Computed values

Crystal & Symmetry & Method & Result \\
\hline
Se5TeZn6 & C2, no. 5 & r2SCAN meta-GGA & density 5.895 g/cm³; mean distance to the nearest neighbour 2.508 Å; lattice constant a 7.989 Å; lattice constant b 18.38 Å; lattice constant c 4.040 Å; β of the conventional cell 119.7 ° \\
AsIn6P5 & P31m, no. 157 & r2SCAN meta-GGA & density 4.858 g/cm³; mean distance to the nearest neighbour 2.563 Å; lattice constant a 7.259 Å; lattice constant c 6.882 Å; mean distance from P to its 4 nearest neighbours 2.559 Å; mean distance from As to its 4 nearest neighbours 2.631 Å \\
ordered Hf0.5Zr0.5S2 & Cm, no. 8 & r2SCAN+D3(BJ) & density 4.851 g/cm³; mean distance to the nearest neighbour 2.539 Å; lattice constant a 24.48 Å; lattice constant b 3.647 Å; lattice constant c 6.317 Å; β of the conventional cell 105.0 ° \\
Mg8S3O2SeTe2 & Pmm2 & r2SCAN meta-GGA & density 3.100 g/cm³; mean distance to the nearest neighbour 2.279 Å; lattice constant a 4.025 Å; lattice constant b 8.124 Å; lattice constant c 10.76 Å; mean distance from Mg to its nearest neighbour 2.177 Å \\
CdMg3Te6Zn2 & Cm, no. 8 & r2SCAN meta-GGA & density 4.647 g/cm³; mean distance to the nearest neighbour 2.725 Å; lattice constant a 23.46 Å; lattice constant b 4.478 Å; lattice constant c 7.358 Å; β of the conventional cell 90.03 ° \\
AgCd2Cu3I8 & C2, no. 5 & HSE06 hybrid DFT & density 5.119 g/cm³; mean distance to the nearest neighbour 2.687 Å; lattice constant a 8.887 Å; lattice constant b 12.62 Å; lattice constant c 8.900 Å; β of the conventional cell 89.98 ° \\
B3CCo2Gd2 & P1, no. 1 & DFT (PBEsol) & density 7.651 g/cm³; mean distance to the nearest neighbour 1.928 Å; lattice constant a 3.760 Å; lattice constant b 3.813 Å; lattice constant c 7.317 Å; mean distance from C to its nearest neighbour 1.508 Å \\
Ti4FeCoIn2 & P-1 & r2SCAN meta-GGA & density 6.687 g/cm³; mean distance to the nearest neighbour 2.443 Å; lattice constant a 6.179 Å; lattice constant b 6.412 Å; lattice constant c 7.612 Å; mean distance from Co to its 9 nearest neighbours 2.544 Å \\